DFT results

Compound & Symmetry & Method & Result \\
\hline
Mg$_{5}$Ni$_{4}$Ag & #123 & r2SCAN & field gradient Vzz (Ag) 1.81 ×10²¹ V/m²; field gradient's asymmetry (Ag) 0.00 \\
Ba$_{2}$SrCo$_{2}$O$_{6}$ & #166 & r2SCAN+U & field gradient Vzz (O) 2.06 ×10²¹ V/m²; field gradient's asymmetry (O) 0.06; quadrupole coupling size (O) 1.27 MHz; highest NQR line (O) 0.382 MHz \\